Calculated properties

When TiMnRuAl in F-43m is calculated with r2SCAN+rVV10, the shear modulus is 43 GPa and the Young's modulus is 119 GPa.